Simulation summary

Q: What does strained cells' levels (r2SCAN, without spin-orbit coupling) give for cubic CdTe (temperature: 300, bands: hse06, carriers: electrons, doping: 19)?
A: The deformation potential constant E1 for electrons is 5.1 eV.

Q: What does r2SCAN meta-GGA give for trigonal MgGeTeO6 (P312) (temperature: 300, carriers: electrons, doping: 19)?
A: The deformation potential constant E1 for electrons is 6.8 eV, the electronic relative permittivity εel provided to AMSET is 3.5, the AMSET input static dielectric constant ε0 is 9.6, the effective polar-optical-phonon (POP) energy is 70 meV and the longitudinal modulus CL as entered in AMSET is 244 GPa.